Q: What does r2SCAN, of the electrons alone, at long wavelengths give for H4 I3 N1 Na2 (I-42m, tetragonal)?
A: The birefringence δ is 0.018 and the refractive index n is 1.748.

Task: estimate the HSE06, of the electrons alone, at long wavelengths result for cubic Li3Bi (Fm-3m, cubic).
Answer: birefringence δ 0.000 and refractive index n 3.300

Task: estimate the HSE06, of the electrons alone, at long wavelengths result for Rb2LiYF6 (Fm-3m).
Answer: birefringence δ 0.000 and refractive index n 1.440

Q: What does r2SCAN, of the electrons alone, at long wavelengths give for rubidium chloride (RbCl5) (I4/mmm, tetragonal)?
A: The birefringence δ is 0.556 and the refractive index n is 1.676.

Q: What does r2SCAN, of the electrons alone, at long wavelengths give for Ag1 Bi2 Cl1 S3 (P2_1/m, monoclinic)?
A: The birefringence δ is 0.541 and the refractive index n is 3.265.

Task: estimate the r2SCAN, of the electrons alone, at long wavelengths result for Cl1 Nb1 O2 (Ama2, orthorhombic).
Answer: birefringence δ 0.299 and refractive index n 2.221

Task: estimate the r2SCAN, of the electrons alone result for C4 N4 Ni1 Pb1 (P2/c, monoclinic).
Answer: birefringence δ 0.295 and refractive index n 1.890

Task: estimate the r2SCAN, of the electrons alone, at long wavelengths result for Ba2 Br3 Ca1 I3 (P-62m, hexagonal).
Answer: birefringence δ 0.019 and refractive index n 2.012

Task: estimate the r2SCAN, of the electrons alone, at long wavelengths result for HgZnSiTe4 (I-4).
Answer: birefringence δ 0.128 and refractive index n 3.191

Task: estimate the r2SCAN, of the electrons alone result for Al1 C2 Li1 N4 (C2/m, monoclinic).
Answer: birefringence δ 0.580 and refractive index n 1.862

Task: estimate the r2SCAN, of the electrons alone, at long wavelengths result for Li2Mg5Ge2Te8 (P-3m1).
Answer: birefringence δ 0.342 and refractive index n 3.254

Q: What does r2SCAN, of the electrons alone, at long wavelengths give for NiAs2 (C2/c)?
A: The birefringence δ is 0.439 and the refractive index n is 4.987.